r2SCAN+rVV10 run on α-Al2O3(1-102) after hydroxylation, with 4.1 OH/nm² in terminal and 4.1 OH/nm² in bridging positions, O atom (bonded to H and C; donating an H bond to O) of intact adsorbed acetylacetone (enol), surface coverage 0.82 nm⁻² (remark: at best metastable, as a reacted form is lower) finished: bond length O-H = 1.03 Å, bond length O-C = 1.30 Å, hydrogen-bond length from H to its acceptor (donated to O) = 1.59 Å, height above the adsorbate-free surface's top heavy atom = 1.1 Å
r2SCAN+rVV10 run on amorphous HfO2 with 6.7 OH per nm², surface O atom (bonded to H and Hf, and to Si of the adsorbate; 0.1 Å below the adsorbate-free surface's top heavy atom; one of 2 alike) beside intact adsorbed SiI4, coverage 0.84 per nm² (remark: one small patch, and a learned potential made the glass; at best metastable, as a reacted form is lower) finished: bond length O-H = 0.97 Å, bond length O-Hf = 2.24 Å, bond length O-Si (to the adsorbate) = 1.78 Å
r2SCAN+rVV10 run on Ir(111) with a quarter monolayer of O adsorbed at fcc hollows in a (2×2) pattern, O atom (bonded to H and C; donating an H bond to O) of intact adsorbed EtCOOH, surface coverage 0.98 nm⁻² (remark: at best metastable, as a reacted form is lower) finished: bond length O-H = 1.00 Å, bond length O-C = 1.30 Å, hydrogen-bond length from H to its acceptor (donated to O) = 1.60 Å, height above the adsorbate-free surface's top heavy atom = 2.2 Å